Formula, System, Theory, Remark, Result
"Si(100)-p(2×2) (clean, buckled dimers)", "reacted SOCl2 (split into OS (on Si) and 2 × Cl (on Si)), at a coverage of 0.85/nm²", r²SCAN on r²SCAN+rVV10 geometries, other products may be lower, change in the vacuum energy level from the adsorbate-free to the adsorbate-covered surface 0.36 eV
the reaction Mo(PhEt)2(g) + 22 CH3CH(CH3)OH(g) → Mo(s) + 22 CH3C(CH3)O(g) + 16 CH4(g), PhEt: ethylbenzene, rev-vdW-DF2, "this method missed its lab check, putting depositions too far uphill", "E_elec(products) − E_elec(reactants) -0.19 eV; Δ_rG at 200 °C, p_i = 1 bar for every gas -14.80 eV; Δ_rG at 300 °C, p_i = 1 bar for every gas -17.38 eV; Δ_rG at 400 °C, p_i = 1 bar for every gas -19.95 eV"
amorphous In-Zn oxide (In:Zn = 1:1), "H atom (neighbours Zn at 1.66 Å (which has 3 O), In at 1.88 Å (5 O); nearest O at 2.62 and 2.81 Å) at interstitial H (charge -1; as H on metal; nearest metals Zn at 1.7 Å, In at 1.9 Å, Zn at 2.5 Å, Zn at 3.2 Å and In at 3.3 Å)", HSE06 on r²SCAN geometries, "such values missed their lab check, which had only other elements; a learned potential made the glass; usually not the lowest form at this charge", ²H quadrupolar coupling constant (C_Q) 0.068 MHz; EFG asymmetry parameter η 0.22
Al(N(CH₃)₂)(ads) on RhAl(110) terminated by a mixed Al/Rh layer, -, rev-vdW-DF2, -, total net Bader charge summed over the adsorbate atoms 1.04 e; change in work function due to adsorption of one adsorbate per 1.01 nm² -0.49 eV; top harmonic vibrational frequency of the adsorbed species 2984 cm⁻¹
gaseous HfCp2, name: bis(cyclopentadienyl)hafnium, B2GP-PLYP-D3(BJ)//ωB97X-D3(BJ), not checked against measurements; a ground state's spin is unsure, vertical IE 5.45 eV; IE_ad 5.29 eV; vertical electron affinity (VEA) 0.12 eV
a shorted capacitor of tetragonal (P4mm) PbTiO3 (001) between Rh-ended RhAl(001) electrodes, "16 cation planes thick, ending in TiO2 below and PbO above, CsCl-type RhAl strained to fit the film, abrupt single-domain model, polarized toward the top interface", PBEsol on r²SCAN+rVV10 geometries, not checked against measurements; the electrode is strained by up to 7.8%, "E_⊥ in the film (normal to the film plane, negative if opposing P) -0.8 MV/cm"
a-InGaZnO₄, "O atom (bonded to 2 Ga and 1 Zn; 2.51 Å from the defect) at an O vacancy holding one H (charge -1; as H on metal; the missing O was bonded to 2 Ga and 2 Zn; nearest metals Zn at 2.0 Å, Ga at 2.0 Å, Zn at 2.0 Å, Ga at 2.4 Å and Zn at 3.3 Å)", DFT-r2SCAN, "not checked against measurements; a learned potential made the glass; metals trap two of the electrons, and in HSE06 such forms are almost never as stable as charge +1; without the cell's charged background, about 0.2 eV higher per unit of positive charge; with the core hole its sign may differ", "O 1s XPS binding energy shift (initial-state approximation) referenced to the mean of all O sites in the defect-free film -0.38 eV; O 1s binding energy shift in the initial-state approximation, relative to the same atom without the defect -0.29 eV"
Ir_n cluster (n = 2) on Si₀.₅Ge₀.₅(100)-(2×1) precovered with one H per dimerized surface atom, "best structure found, including reacted configurations", HSE06+D3(BJ)//r²SCAN+rVV10, "the same calculation in r2SCAN+rVV10 missed its lab check; it reacts with the surface, and a lower structure may well be missing; the program warned about an electronic state", energy gain per atom on clustering of isolated adatoms (positive if clustering is favourable) 0.83 eV; energy released per atom on forming the adsorbed cluster from free gas-phase atoms (positive if exothermic) 6.07 eV